Computed values

| Crystal | Space group | Functional | Plasma frequency [eV] | √⟨v_F²⟩ [×10⁵ m/s] | λ × ρ0 [×10⁻¹⁶ Ω m²] | Lowest Drude plasma frequency [eV] | Maximum plasma frequency [eV] | Resistivity–mean free path product along the best axis [×10⁻¹⁶ Ω m²] |
|---|---|---|---|---|---|---|---|---|
| Ca3Ag3Au2 | P-62m | r²SCAN | 4.58 | 7.48 | 18.6 | 4.30 | 4.71 | 17.3 |
| Hf-Cu-Ga compound Hf2CuGa2 | C2/m | r²SCAN | 3.52 | 4.91 | 20.0 | 3.15 | 3.99 | 15.4 |